Simulation summary

ωB97M-V//r²SCAN+rVV10 predicts that the reaction Zr* + 4 F* + 4 HNMe2(g) → Zr vacancy + Zr(NMe2)4(g) + 4 HF(g) at a top Zr atom (originally bonded to 6 F) on amorphous ZrF₄ model (1.39 nm² surface cell) (remark: r2SCAN+rVV10 missed its lab check on which materials etch; one site of one small amorphous model) has an overall reaction energy per atom removed of 7.90 eV.
RPBE//r²SCAN+rVV10 predicts that the reaction Hf* + 4 F* + 2 CO(g) → Hf vacancy + HfF4(CO)2(g) at a top Hf atom (originally bonded to 6 F; already out on the surface, 6.3 Å from its lattice site) on F-covered monoclinic HfO₂(-111), 18.3 F atoms/nm² (on a reconstructed surface, cell area 1.31 nm²) (remark: not checked against measurements; the surface has many rebuilt forms, and lower ones may exist; the surface is metastable, as it has a lower form) has an overall reaction energy per atom removed of 0.75 eV.
r²SCAN+rVV10 predicts that the reaction Sn* + 4 F* + 3 H2(g) → Sn vacancy + SnH3F(g) + 3 HF(g) at a top Sn atom (originally bonded to 6 F) on (001)-oriented SnF₄ surface (1.65 nm² surface cell) (remark: this method missed its lab check on which materials etch) has an overall reaction energy per atom removed of 5.66 eV.
rev-vdW-DF2//r²SCAN+rVV10 gives the reaction Al* + 3 F* + 3 NH3(g) → Al vacancy + Al(NH2)3(g) + 3 HF(g) at a top Al atom (originally bonded to 6 F) on six-coordinate site of α-AlF₃(01-12) (1.92 nm² surface cell) (remark: r2SCAN+rVV10 missed its lab check on which materials etch) an overall reaction energy per atom removed of 7.77 eV.
HSE06-D3(BJ)//r²SCAN+rVV10 gives the etch reaction 1/2 Y2O3(s) + 3 HCl(g) + 2 CH3CN(g) → YCl3(CH3CN)2(g) + 1.5 H2O(g) of bulk Y2O3 (space group Ia-3) (remark: only r2SCAN+rVV10 has a lab check's verdict) an overall reaction energy per atom removed of -1.00 eV.
HSE06-D3(BJ)//r²SCAN+rVV10 predicts that the etch reaction AgCl(s) + CH3OH(g) → Ag(OCH3)(g) + HCl(g) of bulk solid phase of AgCl (space group Fm-3m) (remark: only r2SCAN+rVV10 has a lab check's verdict) has an overall reaction energy per atom removed of 4.08 eV.
HSE06-D3(BJ)//r²SCAN+rVV10 gives the reaction Hf* + 4 F* + 3 Ga(NMe2)3(g) → Hf vacancy + HfF(NMe2)3(g) + 3 GaF(NMe2)2(g) at a top Hf atom (originally bonded to 6 F) on (-111)-oriented HfF₄ surface (1.78 nm² surface cell) (remark: r2SCAN+rVV10 missed its lab check on which materials etch) an overall reaction energy per atom removed of 4.02 eV.
HSE06-D3(BJ)//r²SCAN+rVV10 gives the reaction Sc* + 3 F* + 3 HI(g) → Sc vacancy + ScI3(g) + 3 HF(g) at a top Sc atom (originally bonded to 6 F) on sixfold-coordinated site on ScF₃(100) (1.62 nm² surface cell) (remark: r2SCAN+rVV10 missed its lab check on which materials etch; includes a rearrangement of the surface; the vacancy's form may be peculiar to r2SCAN+rVV10) an overall reaction energy per atom removed of 5.43 eV.
ωB97M-V//r²SCAN+rVV10 predicts that the reaction La* + 3 Cl* + CH3SH(g) → La vacancy + LaCl2(SCH3)(g) + HCl(g) at a top La atom (originally bonded to 8 Cl) on LaCl3(10-10) (1.96 nm² cell) (remark: r2SCAN+rVV10 missed its lab check on which materials etch) has an overall reaction energy per atom removed of 6.34 eV.
HSE06-D3(BJ)//r²SCAN+rVV10 predicts that the reaction Sr* + 2 F* + 2 PEt3(g) → Sr vacancy + SrF2(PEt3)2(g) at a top Sr atom (originally bonded to 7 F) on (111)-oriented SrF₂ surface (1.29 nm² surface cell) (remark: not checked against measurements) has an overall reaction energy per atom removed of 4.99 eV.
HSE06-D3(BJ)//r²SCAN+rVV10 gives the etch reaction CaF2(s) + 2 H2(g) → CaH2(g) + 2 HF(g) of bulk CaF2 (space group Fm-3m) (remark: only r2SCAN+rVV10 has a lab check's verdict) an overall reaction energy per atom removed of 8.88 eV.
r²SCAN+rVV10 gives the reaction Hf* + 4 Cl* + SMe2(g) → Hf vacancy + HfCl4(SMe2)(g) at a top Hf atom (originally bonded to 4 O and 3 Cl) on chlorinated (-111) facet of m-HfO₂ carrying 9.2 Cl per square nanometre (1.31 nm² surface cell) (remark: not checked against measurements; includes the strain of a crowded layer; may include a rearrangement of the surface) an overall reaction energy per atom removed of 0.67 eV.